1. Si2H6 adsorbed on F-precovered Mo(321) with 10.8 F atoms per nm², A = 1.11 nm²: RPBE//rev-vdW-DF2 (remark: a rough estimate, and no saddle; the path's top lies elsewhere) energy barrier for the molecule to penetrate the adlayer, relative to the gas phase 1.93 eV